dissociation of adsorbed CH3OH into adsorbed CH3 and OH on the Si-terminated Mo3Si(110) surface
functional: rev-vdW-DF2
remark: not checked against measurements
reaction energy (each species adsorbed separately): -1.05 eV

defect complex of an oxygen vacancy and an added nitrogen atom near the a-SiO2/a-InGaZnO4 heterointerface, 1.2 Å into the a-InGaZnO4 from interface 2
functional: HISS
remark: one site in one model; an unsure charge correction; not checked against measurements
binding energy (positive if bound) relative to a free N atom (charge -1 before and after): 6.03 eV

amorphous Si3N4 with surface densities of 4.3 NH2 and 4.3 NH per nm², HfCl4 adsorbed on a full inhibitor layer of trichloro(propyl)silane (bound by Si(nPr)Cl3 + H* → SiC3H7Cl2* + HCl; 2.6 per nm²), 1.16 nm² surface unit cell
functional: ωB97M-V//r2SCAN+rVV10
remark: not checked against measurements; one patch of a glass that a learned potential made; the slab has a lower form
molecular adsorption energy (negative if bound): -0.78 eV

ClF3 adsorbed on Ru(0001), with a full layer of H in fcc hollows, coverage 0.99 per nm², intact
functional: r2SCAN+rVV10
remark: at best metastable, as a reacted form is lower in r2SCAN+rVV10
deformation energy of the surface: 0.02 eV
deformation energy of the adsorbate: 0.18 eV
interaction energy of the deformed adsorbate and surface: -0.70 eV
nonlocal dispersion term of the adsorption energy: -0.25 eV
zero-point energy change on adsorption: -0.02 eV
highest harmonic wavenumber of the adsorbate: 587 cm-1

sphalerite-structure AlN:(Zn,Si) with 12.5 at.% Zn and 12.5 at.% Si relative to all cations, σ = 0, single SQS configuration, Al36Zn6Si6N48
functional: r2SCAN+rVV10
effective coordination number of Al: 3.9
mean bond length of Al: 1.884 Å
effective coordination number of Si: 3.9
mean bond length of Si: 1.768 Å
effective coordination number of Zn: 3.9
mean bond length of Zn: 2.012 Å

N adatom on clean RuAl(110), adsorbate loading of 1.00 per nm²
functional: rev-vdW-DF2
remark: the same calculation in r2SCAN+rVV10 missed its lab check
adsorption energy (negative if bound): -6.07 eV
adsorption energy (against half a free N2 molecule): -0.91 eV

HF on an a-HfO2 surface with an OH density of 6.7 nm⁻², adsorbed as the whole molecule, 0.84 per square nanometre
functional: rev-vdW-DF2//r2SCAN+rVV10
remark: not checked against measurements; partly dissociated, with a bond stretched by over 18%; one small patch, and a learned potential made the glass; at best metastable, as a reacted form is lower in r2SCAN+rVV10
adsorption energy (negative if bound): -0.91 eV

CH3CH2C adsorbed on Co/Si-terminated CoSi(100)
functional: optB88-vdW//rev-vdW-DF2
remark: the same calculation in rev-vdW-DF2 missed its lab check
formation energy (against CH4(g) and H2(g)): 2.25 eV